DFT results

rhombohedral Sb2Te3 (temperature: 300) was studied in HSE06+D3, where its lattice thermal conductivity in its best direction at 300 K by the Boltzmann equation in HSE06 equals 2.40 W/(m K), its mean lattice thermal conductivity with one isotope of each element at 300 K by the Boltzmann equation in HSE06 equals 2.06 W/(m K), its share of the heat-carrying phonons' scattering that is by four-phonon collisions at 300 K by the Boltzmann equation in HSE06 equals 7.9 %, its free path beyond which half of the heat is carried at 300 K by the Boltzmann equation in HSE06 equals 11.4 nm, its lattice thermal conductivity along a at 300 K by the Boltzmann equation in HSE06 equals 2.40 W/(m K) and its lattice thermal conductivity along b at 300 K by the Boltzmann equation in HSE06 equals 2.40 W/(m K). Experiment gives Sb2Te3 (R-3m) a thermal conductivity of 4 W/(m K) (in the basal plane, bulk, approximate).